Computed values

Calculations on La4Ag3Ga [No. 123] with r2SCAN yield a volume of 27.5 Å³/atom.